According to PBEsol, the (112̄0) face of ordered Sc₀.₅Ga₀.₅N (P3m1, #156) (6.7 Å slab) has a mean nearest-neighbour distance of 1.927 Å, an extent of the slab's atomic coordinates along the surface normal of 5.235 Å and a minimum interatomic distance of 1.859 Å.

According to PBEsol, ordered In₀.₂₅Ga₀.₂₅Al₀.₅Sb (Cm, #8) has a lowest Γ-point phonon frequency excluding acoustic modes (imaginary reported as negative) of 36.93 1/cm.

According to SevenNet-0 (machine-learned potential), ScInSi₂O₇ (C2, #5) has a cell volume per atom of 12 Å³ per atom.

According to HSE06@PBE, a 2D form of ordered GaSe₀.₅S₀.₅ (C2/m, #12) (layer number N = 1) has a VBM depth below vacuum of 6.4 eV.

According to r²SCAN, Br substituting for S (site 2 of 4) in W3MoS4Te4 (Pm) (1 in 8) (remark: doubtful: it includes the strain energy of another functional's geometry) has a ΔE_sub of 0.8 eV.

According to PBEsol, Sb₃Al₂GaP₂As₄ (Cm, #8) has a cell volume per atom of 24 Å³ per atom.

According to PBE, the (010) surface of Ni3In2Sb2 (Cm) (6.1 Å film) has a vacuum work function of 4.4 eV.

According to LDA, CuIn₂O₄ (I4₁/amd, #141) has a D(E) averaged from about 0.4 eV below to about 0.4 eV above EF of 0.794 states/eV per atom and a max. atomic spin moment ms of 0.000 Bohr magnetons.

At the PBEsol level, titanium (Fm3̄m, #225) shows a bulk modulus of 114 GPa. As measured, Ti (P63/mmc) has a bulk modulus of 104 GPa (293 K).

At the PBEsol level, the (110) face of alpha-moly disilicide (11.3 Å slab) shows a mean nearest-neighbour distance of 2.544 Å, an extent of the slab's atomic coordinates along the surface normal of 9.008 Å and a minimum interatomic distance of 2.503 Å.

According to PBE+D3(BJ), a 2D form of BiSbSeTe₂ (R3m, #160) (number of layers: 2) has a CBM effective mass of 0.08 m₀.

According to r2SCAN+D3(BJ), Mo4S5Te3 (P3m1) has a length of lattice vector a of 3.297 Å and a unit cell dimension c of 26.08 Å.

At the PBE level, LaGe2TaO8 (I-4m2) (remark: doubtful: it includes the strain energy of another functional's geometry) shows a formation enthalpy of -2.2 eV atom⁻¹.

At the LDA level, the (101) face of CsMn₂P₂ (I4/mmm, #139) (3.7 Å slab) shows a max. atomic spin moment ms of 2.849 Bohr magnetons.

According to r²SCAN, Mo_V in Ta₂VB₆ (R3̄m, #166) (on 1 of 4 sublattice sites) has a ΔE_sub of 1.4 eV.

According to r2SCAN+D3(BJ), InGaS2 (R3m) has a reciprocal of the direction-averaged inverse hole effective mass of 0.403 m₀.